{"compound": "Heusler AlCo₂Ti", "system": "tungsten replacing titanium, x_W = 25%", "method": "PBEsol+SOC", "N(E) within ~0.4 eV of E_F [states/eV per atom]": 0.571, "total spin moment per cell [Bohr magnetons]": 5.934, "maximum local spin moment [Bohr magnetons]": 0.790, "largest single-atom μ_orb (magnitude) [Bohr magnetons]": 0.033}
{"compound": "tungsten digermanide (WGe₂)", "space_group": "I4/mmm", "system": "platinum replacing tungsten, 1-in-9 replacement", "method": "r2SCAN", "unit-cell parameter a [Å]": 3.339, "unit-cell edge length c [Å]": 8.199, "average distance from the dopant site to its 10 nearest neighbors [Å]": 2.758, "per-atom volume change ΔV/V_0 [%]": 1.100}
{"compound": "Zn₃CdSTe₃", "space_group": "Pmm2", "system": "neutral vacancy on the tellurium sublattice (next to 2 Cd and 2 Zn), 32-atom simulation cell, with respect to the elemental phases", "method": "PBEsol", "E_form [eV]": 1.90}
{"compound": "Mn-Al compound Mn₂Al₅", "space_group": "R3̄m", "system": "vanadium replacing manganese, 1-in-8 replacement", "method": "mTASK", "N(E) within ~0.4 eV of E_F [states/eV per atom]": 0.514, "spin polarisation of the electronic states near the Fermi level [%]": -45.63, "maximum local spin moment [Bohr magnetons]": 3.128}
{"compound": "magnesium tin antimonide (MgSn₂Sb₂)", "space_group": "Cmc2₁", "system": "(010) surface plane, film thickness 8.6 Å", "method": "r2SCAN+SOC", "calculated direct gap E_g,dir [eV]": 0.177}
{"compound": "Cd5S4Te", "space_group": "I-4m2", "system": "(100) surface, 4.2 Å film", "experiment": "CdS0.8Te0.2 (alloy, wurtzite, P63mc): optical gap 2.0 eV (film, direct allowed transition, optical transmission)", "method": "HSE06", "calculated direct gap E_g,dir [eV]": 2.285}
{"compound": "Ta-Au compound TaAu₅", "space_group": "P4/mmm", "system": "(110) surface plane, film thickness 4.1 Å", "method": "PBEsol", "WF [eV]": 4.98}
{"compound": "Zr-W-Zn compound Zr₄WZn₃", "space_group": "P4/mmm", "system": "(110) surface plane, film thickness 4.7 Å", "method": "HSEsol", "remark": "doubtful: it includes the strain energy of another functional's geometry", "surface energy [J m⁻²]": 2.03}
{"compound": "ScNi", "system": "(110) film, about 9 Å thick, with Pd for the outermost Ni", "method": "HSE06", "WF [eV]": 3.67}
{"compound": "WTi2O6", "space_group": "P-31m", "system": "(10-10) surface, 12.9 Å film", "method": "PBEsol", "remark": "doubtful: the cell isn't fully relaxed", "calculated bandgap energy [eV]": 0.00}
{"compound": "Au-Al compound Au₅Al", "space_group": "P6̄2m", "system": "neutral hydrogen at an interstitial site, 36-atom cell, Au-rich growth conditions", "method": "HSE06", "remark": "doubtful: it includes the strain energy of another functional's geometry", "E_form [eV]": 1.10}
{"compound": "palladium nickel phosphide (PdNi₂P)", "space_group": "Cmcm", "system": "(001) surface plane, film thickness 6.5 Å", "method": "HSE06", "N(E) within ~0.2 eV of E_F [states/eV per atom]": 0.291}
{"compound": "hafnium tin platinum selenide (HfSn₂PtSe₈)", "space_group": "Cm", "method": "rVV10", "remark": "doubtful: the gap is so narrow that the bands may be crossed or inverted", "calculated direct gap E_g,dir [eV]": 0.444}
{"compound": "Sc-Ru-Zn compound Sc₂RuZn₂", "space_group": "I4/mmm", "method": "PBEsol", "remark": "without LO-TO splitting", "top zone-centre optical mode [cm^-1]": 308}
{"compound": "MnCoSn4", "space_group": "I422", "system": "(100) surface, 12.9 Å film", "method": "HSE06", "total magnetic moment per atom [μB per atom]": 0.81}
{"compound": "K2AlF6", "space_group": "P-3m1", "method": "PBEsol", "elastic tensor component C44 [GPa]": 11.26, "ν_VRH": 0.320, "isotropic aggregate V_P [km/s]": 3.943, "isotropic aggregate V_S [km/s]": 2.028, "Debye temperature from elastic wave velocities [K]": 281.2}
{"compound": "Rh6Al2B", "space_group": "Fm-3m", "method": "r2SCAN+SOC", "formation energy from the elements [eV per atom]": -0.55}
{"compound": "hafnium silicide (Hf₅Si₃)", "space_group": "P3̄1m", "system": "molybdenum replacing hafnium (8-fold site), 1-in-30 replacement", "method": "LDA", "N(E) within ~0.4 eV of E_F [states/eV per atom]": 0.498}
{"compound": "Pt-Ni-Cu compound PtNi₂Cu₃", "space_group": "P6̄m2", "method": "PBEsol+DMFT", "largest screened d-shell local moment in the paramagnetic phase [Bohr magnetons]": 0.383, "instantaneous d-shell moment (maximum over sites) [Bohr magnetons]": 1.040, "quasiparticle mass enhancement 1/Z": 2.113}
{"compound": "rubidium copper hafnium telluride (Rb₂Cu₂HfTe₄)", "space_group": "C2/m", "system": "(010) surface plane, film thickness 8.3 Å", "method": "r2SCAN", "electron affinity χ [eV]": 2.60}
{"compound": "cesium rhenium oxide (Cs₃ReO₄)", "space_group": "I4̄2m", "system": "(100) surface plane, film thickness 10.1 Å", "method": "r2SCAN", "electron affinity χ [eV]": 2.03}
{"compound": "TiNb2Si2", "space_group": "P4/mbm", "system": "(100) surface, 10.0 Å film", "method": "r2SCAN", "surface energy [J m⁻²]": 2.94}
{"compound": "NbGe2", "space_group": "P6422", "system": "(0001) surface, 11.3 Å film", "method": "HSE12", "remark": "doubtful: it includes the strain energy of another functional's geometry", "surface energy [J m⁻²]": 2.13}
{"compound": "tin monosulfide (SnS)", "space_group": "I4/m", "system": "(100) surface plane, film thickness 11.1 Å", "experiment": "bulk SnS (orthorhombic, Pnma): smallest direct gap 1.3 eV (approximate)", "method": "HISS", "calculated direct gap E_g,dir [eV]": 2.371}
{"compound": "Hf-Zn compound HfZn₈", "space_group": "I4/mmm", "system": "(110) surface plane, film thickness 11.7 Å", "method": "MACE-MPA-0 (machine-learned potential)", "surface energy [J m⁻²]": 0.96}
{"compound": "strontium calcium silver arsenide (SrCaAg₂As₂)", "space_group": "P3̄m1", "system": "(112̄0) surface plane, film thickness 11.1 Å", "method": "r2SCAN", "electron affinity χ [eV]": 3.57}
{"compound": "Al₂InNP₂", "space_group": "Imm2", "method": "r2SCAN", "average electron effective mass [m_e]": 0.19}
{"compound": "Ti-Ag-In compound Ti₄AgIn₃", "space_group": "I4/mmm", "system": "neutral vacancy on the indium sublattice (next to 4 In and 8 Ti), 32-atom supercell", "method": "HSE06", "N(E) within ~0.4 eV of E_F [states/eV per atom]": 0.760}
{"compound": "SnMo₃S₅Se₃", "space_group": "P3m1", "system": "neutral vacancy on the sulfur sublattice (site 4 of 5), 36-atom supercell", "method": "HSE06+D3(BJ)", "remark": "doubtful: the cells may differ in a second way, such as a distortion that only some of them made, so their differences needn't come from the stated change", "calculated maximum bandgap in the neighbourhood of the Fermi energy [eV]": 0.425, "calculated ε(lowest unoccupied) − ε(highest occupied) [eV]": 0.425}
{"compound": "La-Co-Ir-Rh compound La₂Co₃Ir₃Rh₄", "space_group": "Imm2", "method": "optPBE-vdW", "calculated bandgap energy [eV]": 0.00}
{"compound": "Ga6AlP5As2", "space_group": "Cm", "system": "neutral P vacancy (site 5 of 5), 42-atom cell", "method": "HSE06", "average displacement of first-nearest-neighbor atoms away from the defect site [Å]": -0.181, "greatest distance moved by any host atom [Å]": 0.400}
{"compound": "Ti-Ru compound Ti₃Ru₂", "space_group": "P4/mmm", "system": "(101) surface plane, film thickness 9.0 Å", "method": "HSE06", "WF [eV]": 3.72}